Simulation summary

- CdS(10$\bar{1}$0)/ScRh interface: r2SCAN with HSE06 band edges (remark: this method failed its lab check) Φ$_{Bn}$ 0.03 eV, Φ$_{Bp}$ 2.14 eV
- P63/mmc Zr2InN(0001) on Pbcm CaNb2O4(010): r2SCAN+rVV10 with HSE06 band edges (remark: this method failed a lab check: a barrier's change between two metals on one substrate) Φ$_{Bn}$ 2.07 eV, Φ$_{Bp}$ 0.03 eV
- LaYO$_3$(100) (Pnma) contacted by Pd(110) (Fm$\bar{3}$m): r2SCAN+rVV10 with HSE06 band edges (remark: this method failed a lab check: a barrier's change between two metals on one substrate) Φ$_{Bn}$ 3.64 eV, Φ$_{Bp}$ 2.72 eV
- Si(001)/ScSi interface: r2SCAN with HSE06 band edges (remark: this method failed its lab check) Φ$_{Bn}$ 0.26 eV, Φ$_{Bp}$ 0.86 eV